DFT results

the elementary step Mo(CH3)F5* + H* → MoF5* + CH4* on Mo(111) was studied in harmonic transition-state theory on r²SCAN+rVV10//rev-vdW-DF2 (remark: the same calculation in rev-vdW-DF2 missed its lab check on barriers; a much lower path may exist; further bonds break past the saddle), where its log10(k_f/s⁻¹) at 200 °C, per site at unit coverages equals -0.4, its log10(k_f/s⁻¹) at 300 °C, per site at unit coverages equals 1.9, its log10(k_f/s⁻¹) at 400 °C, per site at unit coverages equals 3.5 and its log10 of the backward rate constant in site⁻¹ s⁻¹ at 300 °C and unit coverages equals -4.1.